- BaWN3 (space group #12): r2SCAN + spin-orbit coupling r2SCAN-calculated gap including spin-orbit effects 1.39 eV
- Cs4Sb2O5 (space group Cm): r2SCAN + spin-orbit coupling r2SCAN-calculated gap including spin-orbit effects 3.11 eV